PBEsol ΔSCF on r2SCAN+rVV10 geometries run on clean rutile TiO₂(110), surface Ti atom (bonded to 5 O, and to F of the adsorbate; 1.2 Å below the adsorbate-free surface's top heavy atom; one of 2 alike) beside reacted MoF6 (split into F4MoO (with O from the slab, on O and Ti) and 2 × F (on Ti)), adsorbed at an areal density of 0.87/nm² (remark: its lab check passed, but had no case like this; other products may be lower; less sure for a transition metal in a compound) finished: Ti 2p3/2 BE shift from the substrate signal = -0.05 eV
PBE0-D3(BJ) on r2SCAN+rVV10 geometries run on hydrogenated amorphous silicon carbide (SiC:H) with 42% H (modelled as Si40C44H60), reaction Si-CH3 + HBr → Si-Br + CH4 of one molecule with one Si-CH3 bond, at one 1.89 Å bond picked as typical, with the attacked Si bonded to 3 C and 1 Si, and the leaving C to 3 H and 1 Si at angles of 107°, 107° and 119° to the bond (remark: not checked against measurements; the glass is a bond-switching model) finished: E(pre-reaction complex) − E(empty glass) − E(free molecule) = -0.61 eV
hybrid DFT (HSE06) run on gallium(III) nitride, Ge–Mn defect pair (Ge(Ga)–Mn(Ga)), charge 0, spin 5/2, about C1 symmetry, nucleus: Ga with 4 N at 1.90 to 1.96 Å, 3.18 Å from the atom with the most spin finished: ⁶⁹Ga quadrupolar coupling constant C_Q = -12.3 MHz, electric field gradient asymmetry parameter = 0.29, ∫(ρ↑ − ρ↓) dV over the atom's Voronoi cell = 0.010 electrons, atomic s spin population ρ_s (PAW sphere) = 0.002 electrons, p-projected spin magnetization within the atom's PAW sphere = 0.003 electrons, d contribution to the site's PAW-sphere spin magnetisation = 0.003 electrons
DFT (r2SCAN) run on c-indium(III) oxide, Si–Si defect pair (Si(In)–Si(In)), charge +2, C1 symmetry, local vibrational mode: the 4th highest of 8 found about its light atoms (remark: further local modes may be missing) finished: angle of the motion from a ⟨110⟩ direction for the defect's Si with the shorter distance to its nearest O = 26 degrees